First-principles data

crystal & space group & case & method & remark & result \\
\hline
SnZnF$_{4}$ & #2 & mobile holes (h⁺) & r²SCAN+SOC & - & thermoelectric power at 300 K and a carrier density of 1e+18 cm⁻³ 612 uV/K; thermoelectric power at 300 K and a carrier density of 1e+19 cm⁻³ 415 uV/K; thermoelectric power at 300 K and a carrier density of 1e+20 cm⁻³ 223 uV/K; thermoelectric power at 300 K and a carrier density of 1e+21 cm⁻³ 63 uV/K \\
Sr2ZnSbP & Cmc21 & - & HSE06+SOC & - & undoped conductivity σ divided by scattering time τ at 300 K 9.9e-06 ×10¹⁸ per Ω m s; undoped conductivity σ divided by scattering time τ at 600 K 0.011 ×10¹⁸ per Ω m s; undoped conductivity σ divided by scattering time τ at 900 K 0.14 ×10¹⁸ per Ω m s \\
RbTl(SO4)2 & R32 & electrons & HSE06+SOC & - & (S²σ/τ)_max at T = 300 K 3.7 ×10¹⁰ W/(m K² s); (S²σ/τ)_max at T = 600 K 5.2 ×10¹⁰ W/(m K² s); (S²σ/τ)_max at T = 900 K 4.7 ×10¹⁰ W/(m K² s) \\
ZnCa$_{2}$PN & #11 & mobile holes (h⁺) & r²SCAN+SOC & - & thermoelectric power at 600 K and a carrier density of 1e+18 cm⁻³ 539 uV/K; thermoelectric power at 600 K and a carrier density of 1e+19 cm⁻³ 343 uV/K; thermoelectric power at 600 K and a carrier density of 1e+20 cm⁻³ 166 uV/K; thermoelectric power at 600 K and a carrier density of 1e+21 cm⁻³ 42 uV/K \\
Pd$_{10}$Mg$_{5}$Si$_{16}$ & #216 & - & r²SCAN & - & pressure derivative of the highest mode frequency 7.8 cm-1/GPa; Grüneisen constant of the highest-frequency vibration 1.99; lowest mode Grüneisen constant from 50 cm-1 upwards 0.3; K$_{0}$ 124 GPa \\
GaSrAsO & #186 & mobile holes (h⁺) & HSE06+SOC & - & (S²σ/τ)_max at T = 300 K 6.4 ×10¹⁰ W/(m K² s); (S²σ/τ)_max at T = 600 K 22 ×10¹⁰ W/(m K² s); (S²σ/τ)_max at T = 900 K 40 ×10¹⁰ W/(m K² s) \\
CsAlBP$_{2}$O$_{9}$H & #14 & - & r²SCAN & without LO-TO splitting & top zone-centre optical mode 3805 cm⁻¹ \\
BaB$_{4}$S$_{7}$ & #31 & - & r²SCAN & - & √⟨u_a²⟩ of Ba at 298 K 0.101 Å; RMS atomic displacement (Ba, b axis, 298 K) 0.097 Å; rms thermal displacement of Ba atoms parallel to c at 298 K 0.098 Å; √⟨u_a²⟩ of B at 298 K 0.078 Å; RMS atomic displacement (B, b axis, 298 K) 0.077 Å; rms thermal displacement of B atoms parallel to c at 298 K 0.078 Å \\
ZnBiO$_{3}$ & #146 & electron carriers & r²SCAN+SOC & The undoped crystal's own electrons and holes change the coefficient by 10 μV/K or more up to 10¹⁸ per cm³ at 600 K and up to 10¹⁹ at 900 K, and the second set's often at heavier doping and lower temperature too. Those values hang on the gap, and on giving electrons and holes the same relaxation time. r2SCAN usually makes a gap too narrow. HSE06 gives these bands a gap of 1.46 eV & thermoelectric power at 900 K and a carrier density of 1e+18 cm⁻³ -273 uV/K; thermoelectric power at 900 K and a carrier density of 1e+19 cm⁻³ -422 uV/K; thermoelectric power at 900 K and a carrier density of 1e+20 cm⁻³ -279 uV/K; thermoelectric power at 900 K and a carrier density of 1e+21 cm⁻³ -109 uV/K \\
Bi$_{2}$P$_{4}$O$_{13}$ & #15 & - & r²SCAN & - & percent a-axis strain at 1% volumetric strain 0.33; relative change in lattice constant b (%) for a volume expansion of 1% 0.32; percent expansion of the c axis for 1% volume expansion 0.26 \\
Ac$_{3}$CsF$_{10}$ & #225 & at 300 K & r²SCAN & - & lattice thermal conductivity (k$_{L}$) 1.1 W/(m K); k$_{L}$ (no isotope scattering) 1.1 W/(m K); lattice thermal conductivity of a polycrystal with 100 nm grains 0.94 W/(m K); phonon thermal diffusivity 0.56 mm²/s; C$_{V}$ per unit volume 2.02 MJ/(m³ K); C$_{v}$-weighted anharmonic phonon linewidth as % of frequency 7.1 \\
ordered Hg$_{0.25}$Zn$_{0.75}$S & #215 & - & r²SCAN & signs depend on the cell's orientation & linear electrooptic coefficient r41 (electronic only) -2.19 pm/V \\